DFT results

formula	symmetry	theory	result
BaAgMgF6	C2/m	DFT-HSE06	largest sphere-integrated Ag moment magnitude 0.62 μ_B
Sr3Ni2O6	I4/mmm	DFT-HSE06	largest sphere-integrated Ni moment magnitude 0.99 μ_B; largest sphere-integrated O moment magnitude 0.12 μ_B
Ca2Mg2NiAs3	P6_3/mmc	DFT-HSE06	largest sphere-integrated Ni moment magnitude 0.53 μ_B
SrCaFe2O5	Pna2_1	DFT-HSE06	largest sphere-integrated Fe moment magnitude 3.93 μ_B; largest sphere-integrated O moment magnitude 0.13 μ_B
Tl2RhF6	P-3m1	DFT-HSE06	largest sphere-integrated Rh moment magnitude 0.63 μ_B
Ba3Fe2InO8	P-3m1	DFT-HSE06	largest sphere-integrated Fe moment magnitude 3.44 μ_B; largest sphere-integrated O moment magnitude 0.12 μ_B
NiOF3	P-1	DFT-HSE06	largest sphere-integrated Ni moment magnitude 1.68 μ_B; largest sphere-integrated O moment magnitude 0.42 μ_B; largest sphere-integrated F moment magnitude 0.22 μ_B
CsPbPdCl6	C2	DFT-HSE06	largest sphere-integrated Pd moment magnitude 0.55 μ_B; largest sphere-integrated Cl moment magnitude 0.15 μ_B
Co2Mn3Cr3O16	Cm	DFT-HSE06	largest sphere-integrated Mn moment magnitude 2.69 μ_B; largest sphere-integrated Cr moment magnitude 1.70 μ_B; largest sphere-integrated Co moment magnitude 0.84 μ_B; largest sphere-integrated O moment magnitude 0.23 μ_B
BiPdIrO6	P42nm	DFT-HSE06	largest sphere-integrated Ir moment magnitude 0.54 μ_B; largest sphere-integrated Pd moment magnitude 0.24 μ_B; largest sphere-integrated O moment magnitude 0.15 μ_B
Cs3WCl7	P4/mbm	DFT-HSE06	largest sphere-integrated W moment magnitude 1.21 μ_B
MnPO4	Pnma	DFT-HSE06	largest sphere-integrated Mn moment magnitude 3.29 μ_B